First-principles data

r2SCAN+U predicts that SrLaCrO4 (I4mm) has a shear modulus of elasticity of 89.0 GPa, a Young modulus of 224 GPa, a Poisson's ratio σ of 0.26, a ρ_calc of 6.11 g/cm3, an incompressibility K of 156 GPa and a universal elastic anisotropy index of 0.12.
r2SCAN gives tetragonal Ti6FeNi (I4/mmm) an elastic modulus c11 of 201 GPa, an elastic modulus c12 of 104 GPa, an elastic modulus c13 of 91.2 GPa, an elastic modulus c33 of 174 GPa, an elastic modulus c44 of 71.6 GPa and an elastic modulus c66 of 79.6 GPa.
r2SCAN predicts that monoclinic Ag2B2Se3S (C2) has an incompressibility K of 78.5 GPa.
r2SCAN gives rhombohedral Ca2La3Sb3O14 (R-3m) a K0 of 154 GPa.
r2SCAN+rVV10 shifted to the HSE06 gap predicts that tetragonal Rb2Cd2InCl7 (I4/mmm) has an optical absorption edge at 1 μm⁻¹ (direct transitions only) of 4.51 eV, a calculated offset of the absorption onset above the band gap of 0.95 eV, an optical absorption edge at 10 μm⁻¹ (direct transitions only) of 5.32 eV, a direct optical absorption coefficient α at λ = 589 nm of 0.00 per μm and a maximum theoretical PV efficiency for a 0.5-micrometer-thick absorber (direct absorption only) of 0.0 %.
r2SCAN+U predicts that tetragonal AcFe2PaO8 (I-4m2) has an E(VB) − E(VB−1) in the spin channel of the valence-band maximum of 0.16 eV.
r2SCAN+rVV10 predicts that triclinic C2H18F6N8O2Si (P-1) has a volume per atom of 8.2 A^3/atom.
r2SCAN predicts that orthorhombic Sc5CP2 (Pbam) has a K0 of 102 GPa.